Simulation summary

optB88-vdW//r2SCAN+rVV10 run on methylated amorphous SiO2 with 2.8 Si-CH3/nm² and 1.4 OH/nm² (model of SiOCH), reaction O-H* + MoCl5 → O-MoCl4* + HCl at a full inhibitor layer of bis(dimethylamino)dimethylsilane (bound by SiMe2(NMe2)2 + H* → SiC4H12N* + C2H7N; 0.7 per nm²), 1.45 nm² surface unit cell (remark: not checked against measurements; its electronic state is in doubt; one patch of a glass that a learned potential made; the adsorbed precursor is ionized, so this holds only at about one per cell; the slab may have a lower form) finished: reaction barrier from the adsorbed state = 2.37 eV
r2SCAN+rVV10 run on bare TiN(100), reaction [C4H9O3P]H* + Mo(NtBu)2(NMe2)2 → [C4H9O3P]Mo(NtBu)2(NMe2)* + HNMe2 (Mo(NtBu)2(NMe2)2 = bis(tert-butylimido)bis(dimethylamido)molybdenum) at a full inhibitor layer of butylphosphonic acid (bound by BuPO3H2 → PC4H10O3* + ½ H2; 5.6 per nm²), 1.78 nm² cell (remark: not checked against measurements; from a constrained structure, not a true saddle; its electronic state is in doubt) finished: reaction barrier from the adsorbed state = 9.17 eV
HSE06-D3(BJ)//r2SCAN+rVV10 run on otherwise H-covered Si(001)-(2×1) with SB steps (rebonded), reaction SiHCl3(g) → SiCl3* + H* (dissociative adsorption) at two neighbouring rebonded atoms at a step's foot (bare Si and bare Si), surface cell area 4.73 nm² (remark: r2SCAN+rVV10 missed its lab check on barriers) finished: energy barrier measured from the adsorbed state = 0.03 eV, transition-state energy relative to the separated reactants = -0.51 eV, barrier for the reverse reaction = 2.43 eV, overall reaction barrier, maximum energy rise from any state to a subsequent state = 0.03 eV
r2SCAN+rVV10 run on bare Cu(111) slab, reaction C2H3O2* → C2H3O* + O* at a full inhibitor layer of acetic acid (bound by AcOH → C2H3O2* + ½ H2; 6.7 per nm²), 1.48 nm² surface unit cell (remark: this method missed its lab check on layers' densities and losses) finished: barrier height = 2.34 eV